Within r²SCAN, Co3RuGa4 [Pmmm] is found to have a mean Bader charge (Co) of -0.28 e, a mean Bader charge (Ru) of -0.73 e and a mean Bader charge (Ga) of 0.39 e.
Co2La3Mg3 [C2/m] was studied in r²SCAN, where its mean Bader charge (La) equals 0.87 e, its mean Bader charge (Mg) equals 0.23 e and its mean Bader charge (Co) equals -1.65 e.
Within r²SCAN, O4TiZr [Cmmm] is found to have a mean Bader charge (Zr) of 2.70 e, a mean Bader charge (Ti) of 2.39 e and a mean Bader charge (O) of -1.27 e.
Br5GeKRb2 [Cmc2_1] was studied in r2SCAN+rVV10, where its mean Bader charge (Rb) equals 0.85 e, its mean Bader charge (K) equals 0.84 e, its mean Bader charge (Ge) equals 0.98 e and its mean Bader charge (Br) equals -0.70 e.
Within r²SCAN, GeMnY [P4/nmm] is found to have a mean Bader charge (Y) of 1.50 e, a mean Bader charge (Mn) of 0.34 e and a mean Bader charge (Ge) of -1.84 e.
Tl2VBr4F2 [I4/mmm] was studied in r2SCAN+U+rVV10, where its mean Bader charge (Tl) equals 0.72 e, its mean Bader charge (V) equals 2.03 e, its mean Bader charge (Br) equals -0.55 e and its mean Bader charge (F) equals -0.63 e.
Within r²SCAN, Ba3Lu2O7 [I4/mmm] is found to have a mean Bader charge (Ba) of 1.56 e, a mean Bader charge (Lu) of 2.20 e and a mean Bader charge (O) of -1.30 e.
Within r2SCAN+rVV10, HgI2InRb [C2/m] is found to have a mean Bader charge (Rb) of 0.81 e, a mean Bader charge (Hg) of -0.07 e, a mean Bader charge (In) of 0.61 e and a mean Bader charge (I) of -0.68 e.
Co2Ir9Rh [P4/mmm] was studied in r²SCAN, where its mean Bader charge (Co) equals 0.63 e, its mean Bader charge (Rh) equals 0.18 e and its mean Bader charge (Ir) equals -0.16 e.
NiRh5Zn6 [Immm] was studied in r²SCAN, where its mean Bader charge (Ni) equals -0.09 e, its mean Bader charge (Rh) equals -0.50 e and its mean Bader charge (Zn) equals 0.43 e.
Within r²SCAN, AsNiTi [P-62m] is found to have a mean Bader charge (Ti) of 1.37 e, a mean Bader charge (Ni) of -0.23 e and a mean Bader charge (As) of -1.14 e.
Sc2VNi9 [P4/mmm] was studied in r²SCAN, where its mean Bader charge (Sc) equals 1.50 e, its mean Bader charge (V) equals 1.15 e and its mean Bader charge (Ni) equals -0.46 e.
C2Hf4SnTe [P-6m2] was studied in r²SCAN, where its mean Bader charge (Hf) equals 1.69 e, its mean Bader charge (Sn) equals -1.01 e, its mean Bader charge (C) equals -2.29 e and its mean Bader charge (Te) equals -1.16 e.
Within r²SCAN, Ru2ScSn [Fm-3m] is found to have a mean Bader charge (Sc) of 1.55 e, a mean Bader charge (Ru) of -0.94 e and a mean Bader charge (Sn) of 0.33 e.
C18H17BrN2O2 [P2_1] was studied in r2SCAN+rVV10, where its mean Bader charge (C) equals 0.18 e, its mean Bader charge (H) equals 0.12 e, its mean Bader charge (O) equals -1.23 e, its mean Bader charge (N) equals -1.33 e and its mean Bader charge (Br) equals -0.12 e.
ClSe2TlU [P2_1/m] was studied in r2SCAN+rVV10, where its mean Bader charge (Tl) equals 0.65 e, its mean Bader charge (U) equals 2.05 e, its mean Bader charge (Se) equals -1.02 e and its mean Bader charge (Cl) equals -0.66 e.
CuFrPuTe3 [Cmcm] was studied in r2SCAN+rVV10, where its mean Bader charge (Fr) equals 0.78 e, its mean Bader charge (Cu) equals 0.19 e, its mean Bader charge (Pu) equals 1.60 e and its mean Bader charge (Te) equals -0.86 e.
Within r²SCAN, Cd4Pt [Im-3m] is found to have a mean Bader charge (Pt) of -1.04 e and a mean Bader charge (Cd) of 0.26 e.
CFe2Pr2Si2 [C2/m] was studied in r²SCAN, where its mean Bader charge (Pr) equals 1.56 e, its mean Bader charge (Fe) equals -0.07 e, its mean Bader charge (Si) equals -0.78 e and its mean Bader charge (C) equals -1.42 e.
Ag4GeP10 [R3m] was studied in r²SCAN, where its mean Bader charge (Ag) equals 0.16 e, its mean Bader charge (Ge) equals 0.48 e and its mean Bader charge (P) equals -0.11 e.
Within r²SCAN, LaO14P5 [P2_1/c] is found to have a mean Bader charge (La) of 2.42 e, a mean Bader charge (P) of 3.88 e and a mean Bader charge (O) of -1.56 e.
Ni2PtZr5 [I4/mcm] was studied in r²SCAN, where its mean Bader charge (Zr) equals 1.22 e, its mean Bader charge (Ni) equals -1.65 e and its mean Bader charge (Pt) equals -2.78 e.
Within r²SCAN, Rb2KRuO4 [C2] is found to have a mean Bader charge (Rb) of 0.85 e, a mean Bader charge (K) of 0.84 e, a mean Bader charge (Ru) of 1.79 e and a mean Bader charge (O) of -1.08 e.
Within r2SCAN+rVV10, AgCl3KTl [P2_1/m] is found to have a mean Bader charge (K) of 0.85 e, a mean Bader charge (Tl) of 0.73 e, a mean Bader charge (Ag) of 0.52 e and a mean Bader charge (Cl) of -0.70 e.
S6Se3Ta2 [P-1] was studied in r2SCAN+rVV10, where its mean Bader charge (Ta) equals 2.16 e, its mean Bader charge (Se) equals 0.13 e and its mean Bader charge (S) equals -0.79 e.
IrTe4V [Pmn2_1] was studied in r2SCAN+rVV10, where its mean Bader charge (Ir) equals -0.48 e, its mean Bader charge (V) equals 1.14 e and its mean Bader charge (Te) equals -0.17 e.
IrSn2Y3 [Pnma] was studied in r²SCAN, where its mean Bader charge (Y) equals 1.62 e, its mean Bader charge (Ir) equals -2.02 e and its mean Bader charge (Sn) equals -1.42 e.
As4Sc3Zr [Cmmm] was studied in r²SCAN, where its mean Bader charge (Sc) equals 1.66 e, its mean Bader charge (Zr) equals 1.77 e and its mean Bader charge (As) equals -1.69 e.
F9LiRb3Tl2 [P-3m1] was studied in r²SCAN, where its mean Bader charge (Rb) equals 0.91 e, its mean Bader charge (Li) equals 0.93 e, its mean Bader charge (Tl) equals 1.63 e and its mean Bader charge (F) equals -0.77 e.
Ba2Ge3 [Cmcm] was studied in r²SCAN, where its mean Bader charge (Ba) equals 1.17 e and its mean Bader charge (Ge) equals -0.78 e.
Within r2SCAN+rVV10, Br6Cl3Cs3Sb2 [P-3m1] is found to have a mean Bader charge (Cs) of 0.87 e, a mean Bader charge (Sb) of 1.49 e, a mean Bader charge (Br) of -0.58 e and a mean Bader charge (Cl) of -0.71 e.
Within r²SCAN, GaIrLa2Rh [P4/nmm] is found to have a mean Bader charge (La) of 1.45 e, a mean Bader charge (Rh) of -0.84 e, a mean Bader charge (Ir) of -1.75 e and a mean Bader charge (Ga) of -0.30 e.